Si(OH)F$_{2}$-H oxidation at the Si-H bond (oxidant: H$_{2}$O$_{2}$, solvent: water), explicit solvation by 3 extra waters, 1 molar etchant, oxidation in more than one elementary step / PBE0-D3(BJ)/SMD//B3LYP-D4 (remark: this method missed its lab check; the change with temperature is unreliable) / log10 of the per-bond transition state theory rate in s⁻¹ at 80 °C in 1 M etchant: -0.5
the reaction AlH(acac)* → AlH* + acac* on Ir(111), acac: acetylacetonate / RPBE//rev-vdW-DF2 (remark: the barrier may be far too high, as the path may not begin at the reactant's lowest pose; DFT didn't follow the whole path) / activation energy from the adsorbed reactant: 2.77 eV
the reaction CHNH2* → NH2* + CH* on Mo/Si-terminated tetragonal MoSi2(110) / rev-vdW-DF2 / d(C–N) at the transition state for the bond being cleaved: 1.95 Å / modulus of the imaginary harmonic frequency of the transition structure on a rigid slab: 439 cm^-1 / net Bader charge on the adsorbate in the activated complex: -1.53 e / ZPVE correction to the forward barrier height: -0.10 eV
gaseous InCl2, name: indium dichloride / ωB97M-V without VV10//ωB97X-D3(BJ) (remark: not checked against measurements) / average static electronic dipole polarizability: 10.5 Å^3
Ru(0001), with a quarter layer of O in hcp hollows (2×2), Cl atom (bonded to 3 Ru of the surface) of reacted SiMe2Cl2 (split into C2H6ClSi (on O and Ru) and Cl (on Ru)), coverage 0.99 per nm² / r2SCAN ΔSCF on r2SCAN+rVV10 geometries (remark: not checked against measurements; other products may be lower) / core-level Cl 2p3/2 binding-energy shift (relative to Cl bonded to Si in gaseous SiMe2Cl2, after adding the adsorbate-free surface's work function): -2.07 eV / initial-state part of the Cl 2p3/2 shift (relative to Cl bonded to Si in gaseous SiMe2Cl2, after adding the adsorbate-free surface's work function): 1.33 eV / final-state (screening) part of the Cl 2p3/2 shift (relative to Cl bonded to Si in gaseous SiMe2Cl2, after adding the adsorbate-free surface's work function): -3.40 eV
MoO2Cl2 adsorbed on hydroxylated monoclinic HfO2(-111), with 2.3 terminal OH, 2.3 bridging OH and 2.3 H2O per nm², coverage 0.76 per nm², intact / r2SCAN+rVV10 (remark: a bond of the surface opens) / net QTAIM charge of the adsorbate: -0.29 e / change in vacuum level on adsorption: 0.58 eV
amorphous InGaZnO4 (cooled at 270 K/ps), In atom (with a share of the trapped electrons; neighbours O at 2.10, 2.24, 2.26 and 2.38 Å; nearest metal In at 2.95 Å; 2.73 Å from the defect) at an O vacancy holding one H (charge -1; as H on metal; the missing O was bonded to 2 In and 1 Ga; nearest metals Ga at 1.6 Å, In at 2.1 Å, In at 2.7 Å, Ga at 3.5 Å and Ga at 3.6 Å) / LAK ΔSCF on r2SCAN geometries (remark: not checked against measurements; a learned potential made the glass; it may ionize in a larger cell; metals trap two of the electrons, and in HSE06 such forms are almost never as stable as charge +1; without the cell's charged background, about 0.2 eV higher per unit of positive charge) / In 3d core-level shift (CLS) from the mean In binding energy in the pristine film: -0.47 eV
isolated neutral Ca–Ru diatomic system, lowest-energy state found, zero impact parameter, as a function of c.m. collision energy / scalar-relativistic Hartree-Fock (remark: not checked against measurements) / classical turning point at 3000 eV: 0.3957 Å
α-aluminium oxide (space group #167), H$_\text{i}$-Mg$_\text{Al}$ pair, charge +1, spin 1/2, about C1 symmetry, nucleus: Al with 6 O at 1.83 to 1.99 Å, 1.88 Å from the atom with the most spin / PBEsol on HSE06 geometries (remark: this charge is never the stable one) / e²qQ/h of ²⁷Al: -2.36 MHz / ∫(ρ↑ − ρ↓) dV over the atom's Voronoi cell: -0.005 electrons
reaction TaF$_{5}$(g) + Si$_{2}$Cl$_{6}$(g) → Ta(SiCl$_{3}$)F$_{4}$(g) + SiCl$_{3}$F(g) / transition-state theory with Eckart tunneling on PW6B95-D3(BJ)//ωB97X-D3(BJ) (remark: not checked against measurements) / log10 k at 100 °C (high-pressure limit, k in cm³ molecule⁻¹ s⁻¹): -31.4 / log10 k at 200 °C (high-pressure limit, k in cm³ molecule⁻¹ s⁻¹): -28.0 / log10 k at 300 °C (high-pressure limit, k in cm³ molecule⁻¹ s⁻¹): -25.8 / log10 k at 400 °C (high-pressure limit, k in cm³ molecule⁻¹ s⁻¹): -24.2
W (wolfram) (space group #229), Br$_\text{i}$, at 1 bar Br$_{2}$, assuming no compound formation / r2SCAN+rVV10 on rescaled r2SCAN geometries (remark: not checked against measurements; the small cell strains the interstitial, raising its energy) / log₁₀ c$_{eq}$ (dissolved Br atoms per host atom, T = 100 °C): -158.7 / log₁₀ c$_{eq}$ (dissolved Br atoms per host atom, T = 400 °C): -89.8 / log₁₀ c$_{eq}$ (dissolved Br atoms per host atom, T = 800 °C): -57.8
isolated neutral Se–Lu diatomic system, lowest electronic state found, relative to the separated-atom limit / scalar-relativistic MP2 (remark: not checked against measurements) / E$_{int}$ at R = 2 Å: -2.615 eV / E$_{int}$ at R = 2.2 Å: -4.343 eV
surface reaction CH$_{3}$CHNHCH$_{3}$* → CH$_{3}$CNHCH$_{3}$* + H* on the Ni-terminated δ-Ni$_{2}$Si(100) surface (axes b < a < c) / r2SCAN+rVV10//rev-vdW-DF2 (remark: the same calculation in rev-vdW-DF2 missed its lab check) / activation energy from the adsorbed reactant: 0.81 eV
amorphous In-Ga-Zn-O (In:Ga:Zn = 4:2:3), O atom (bonded to 2 In and 1 Ga; 3.03 Å from the defect) at an O vacancy (charge +2; the missing O was bonded to 1 In, 1 Ga and 1 Zn; nearest metals Zn at 2.2 Å, In at 2.2 Å, Ga at 2.3 Å, Zn at 3.3 Å and In at 3.4 Å) / HSE06 on r2SCAN geometries (remark: such values missed their lab check; a learned potential made the glass) / ¹⁷O QCC (C_Q): 5.42 MHz
substitutional Cu on the W site in freestanding 2H-WS$_{2}$ monolayer / rev-vdW-DF2 / stable charge state at midgap Fermi level: 0.00 e
bare α-quartz SiO2(0001), closed by siloxane bridges, band of the symmetric Hf-N stretch of N bonded to two C and Hf (mixed with the rock of CH3 bonded to C; skeletal bend at N bonded to two C and Hf; one mode per cell) at the reacting site after the step Hf(NEtMe)4 → Hf(NEtMe)3* + NEtMe*, lateral cell size 1.4 nm² / r2SCAN+rVV10 (remark: such values missed their lab check in r2SCAN+rVV10; the product may have lower forms) / ω$_{harm}$: 572 cm^-1 / harmonic frequency of the deuterated isotopologue (D replacing H): 497 cm^-1
bare 2×2-reconstructed Si(111) containing adatoms and rest atoms, following hydrogen adsorption to 2.6 × 10¹⁴ cm⁻², removal of one surface atom as SiH(g), lateral cell area of 1.53 nm² / RPBE//r2SCAN+rVV10 (remark: not checked against measurements; a rebuilt layer, which a real surface needn't reach; an upper bound) / removal energy at the easiest site found, with any ligands taken from the surface: 4.75 eV
Al3Ta (space group I4/mmm), Ta vacancy, D022 structure / RPBE + transition-state theory with r2SCAN vibrations (remark: the same calculation in r2SCAN missed its lab check on diffusion in compounds; a lower path may exist) / log10 of the defect diffusivity in the basal plane in cm²/s at 300 °C: -34.7
Si adatom on Mo(110) precovered with 7.1 SiCl per nm², simulation cell of 1.12 nm² in the surface plane / r2SCAN+rVV10//rev-vdW-DF2 (remark: the same calculation in rev-vdW-DF2 missed its lab check on clean surfaces) / formation energy with SiH$_{4}$(g) and H$_{2}$(g) as reference states: 0.10 eV / change in adsorbate binding energy from the clean surface (positive = weakened, negative = strengthened): 1.29 eV
an intermediate of the gas-phase ligand exchange HfI4 + AlH3 → HfHI3 + AlH2I, singlet, with both the old and the new bonds / r2SCAN-D4//ωB97X-D3(BJ) (remark: not checked against measurements) / ΔH_298 with respect to the isolated reactants: -110.2 kJ mol⁻¹
gas-phase reaction Al(CH3CH(CH2)CH3)2Cl → AlH(CH3CH(CH2)CH3)Cl + CH3C(CH2)CH3 / r2SCAN-D4//PBE0-D3(BJ) (remark: the same calculation in ωB97M-V missed its lab check) / reaction enthalpy Δ$_{r}$H at T = 298 K: 111.1 kJ mol⁻¹
B$_{2}$H$_{6}$ precursor or reactant on an unpassivated cubic TaN (100) surface, distorted, associative (non-dissociative) adsorption at 0.65 nm⁻² / r2SCAN+rVV10 (remark: the thin slab distorts; the surface is metastable, as it has a lower form; at best metastable, as a reacted form is lower in r2SCAN+rVV10) / net QTAIM charge of the adsorbate: -0.17 e / work function shift upon adsorption: -0.11 eV
bixbyite In2O3 (space group Ia-3), S on O's site, charge 0 / r2SCAN (remark: such values missed their lab check) / oxygen 1s initial-state core-level shift (CLS) in binding energy with respect to the pristine crystal, for the one atom with the lower value among 2 inequivalent types 2.9 Å from the center of the defect: -0.17 eV / initial-state O 1s core-level shift (CLS, binding-energy scale) from pristine bulk for one atom in the shell 2.9 Å from the defect center, higher in value of the shell's 2 site classes: -0.08 eV / average change in oxygen 1s binding energy from its perfect-crystal value for 2 atoms 3.0 Å from the defect center (initial-state approximation): -0.14 eV / defect-induced change in the 1s binding energy of one oxygen atom 3.1 Å from the center of the defect (initial-state model, relative to the perfect crystal): -0.02 eV / defect-induced change in the 1s binding energy of one oxygen atom 3.2 Å from the center of the defect (initial-state model, relative to the perfect crystal): -0.02 eV / defect-induced change in the 1s binding energy of one oxygen atom 3.3 Å from the center of the defect (initial-state model, relative to the perfect crystal): -0.09 eV
isolated neutral Co–Ru diatomic system, lowest-energy state found, zero impact parameter, as a function of c.m. collision energy / scalar-relativistic Hartree-Fock (remark: not checked against measurements) / classical turning point at 3 eV: 1.927 Å / classical turning point at 10 eV: 1.613 Å / classical turning point at 30 eV: 1.297 Å / classical turning point at 100 eV: 1.021 Å / classical turning point at 300 eV: 0.805 Å / classical turning point at 1000 eV: 0.602 Å